Calculated properties

compound  space group  system  method  remark  result
HfPdAgIn(1 1 0) slab  F-43m, no. 216  7.0 Å slab  GGA-PBEsol  -  work function φ 4.38 eV
TaAlB  Cmcm, no. 63  -  HISS  -  calculated band-gap energy 0.00 eV
Be2Cu4SnGeS8  C2, no. 5  -  GGA-PBEsol  doubtful: it relaxed to a cell whose proportions differ from the given one's by over 8%  onset of the high-absorption region (α ≥ 10/μm) 1.499 eV; reflectance at 589 nm 25.29 %; refractive index n (λ = 589 nm) 2.678; optical extinction coefficient at a wavelength of 589 nm 0.901; refractive index n (λ = 193 nm) 2.485; optical extinction coefficient at a wavelength of 193 nm 1.658
kotulskite (PdTe)  P63/mmc, no. 194  -  r²SCAN+SOC  doubtful  electronic DOS in a window of about ±0.4 eV centered on the Fermi energy 0.445 states/eV per atom